Calculated properties

RPBE//r2SCAN+rVV10 gives the reaction Pd* + 2 Cl* + 2 NMe3(g) → Pd vacancy + PdCl2(NMe3)2(g) at a top Pd atom (originally bonded to 4 Cl) on (110) facet of α-PdCl2 (1.55 nm² cell) (remark: not checked against measurements) an energy change of the overall reaction per etched atom of 0.18 eV. r2SCAN+rVV10 predicts that the etch reaction CoF2(s) + HCl(g) → CoFCl(g) + HF(g) of bulk CoF2 crystal [P42/mnm] has an energy change of the overall reaction per etched atom of 2.72 eV. RPBE//r2SCAN+rVV10 gives the reaction Y* + 3 HCl(g) + N2H4(g) → Y vacancy holding 3 H + YCl3(N2H4)(g) at a top Y atom (originally bonded to 5 O) on clean (111) surface of bixbyite Y2O3 (1.94 nm² cell) (remark: not checked against measurements) an energy change of the overall reaction per etched atom of -1.86 eV. RPBE//r2SCAN+rVV10 predicts that the reaction Zr* + 4 F* + 2 N2H4(g) → Zr vacancy + ZrF4(N2H4)2(g) at a top Zr atom (originally bonded to 6 F) on (100) surface of β-ZrF4 (1.54 nm² cell) (remark: not checked against measurements) has an energy change of the overall reaction per etched atom of -0.57 eV. rev-vdW-DF2//r2SCAN+rVV10 gives the reaction Mg* + 2 F* + 2 iPrOH(g) → Mg vacancy + Mg(OiPr)2(g) + 2 HF(g) at a top Mg atom (originally bonded to 5 F) on MgF2 (110) surface (1.58 nm² cell) (remark: r2SCAN+rVV10 missed its lab check on which materials etch) an energy change of the overall reaction per etched atom of 6.75 eV. r2SCAN+rVV10 predicts that the reaction Cu* + Cl* + PMe3(g) → Cu vacancy + CuCl(PMe3)(g) at a top Cu atom (originally bonded to 3 Cl) on CuCl (110) surface (1.60 nm² cell) (remark: not checked against measurements; the whole slab distorted, so it may not be the real surface) has an energy change of the overall reaction per etched atom of 0.36 eV. HSE06-D3(BJ)//r2SCAN+rVV10 gives the reaction Hf* + 4 F* + 2 HNMe2(g) → Hf vacancy + HfF2(NMe2)2(g) + 2 HF(g) at a top Hf atom (originally bonded to 6 F) on amorphous HfOF2 (1.39 nm² cell) (remark: r2SCAN+rVV10 missed its lab check on which materials etch; one site of one small amorphous model) an energy change of the overall reaction per etched atom of 4.68 eV. RPBE//r2SCAN+rVV10 gives the reaction Sc* + 3 F* + TMEDA(g) → Sc vacancy + ScF3(TMEDA)(g) (TMEDA = tetramethylethylenediamine) at a top Sc atom (originally bonded to 6 F) on ScF3 (100) facet at its site of sixfold coordination (1.62 nm² cell) (remark: not checked against measurements; includes a rearrangement of the surface; the vacancy's form may be peculiar to r2SCAN+rVV10) an energy change of the overall reaction per etched atom of 2.70 eV. r2SCAN+rVV10 gives the etch reaction LaF3(s) + 2 Hacnac(g) → LaF(acnac)2(g) + 2 HF(g) (acnac = 4-iminopent-2-en-2-olate) of bulk LaF3 crystal [P-3c1] an energy change of the overall reaction per etched atom of 4.76 eV. rev-vdW-DF2//r2SCAN+rVV10 gives the reaction Mn* + 2 Cl* + CF3COOH(g) → Mn vacancy + MnCl(CF3COO)(g) + HCl(g) at a top Mn atom (originally bonded to 5 Cl) on MnCl2 (10-14) surface (1.58 nm² cell) (remark: r2SCAN+rVV10 missed its lab check on which materials etch) an energy change of the overall reaction per etched atom of 2.55 eV. ωB97M-V//r2SCAN+rVV10 predicts that the etch reaction GaF3(s) + H2(g) → GaHF2(g) + HF(g) of bulk GaF3 crystal [R-3c] (remark: only r2SCAN+rVV10 has a lab check's verdict) has an energy change of the overall reaction per etched atom of 2.97 eV. RPBE//r2SCAN+rVV10 gives the reaction Sn* + 4 F* + 3 SiI4(g) → Sn vacancy + SnFI3(g) + 3 SiFI3(g) at a top Sn atom (originally bonded to 6 F) on SnF4 (001) surface (1.65 nm² cell) (remark: r2SCAN+rVV10 missed its lab check on which materials etch) an energy change of the overall reaction per etched atom of -1.88 eV.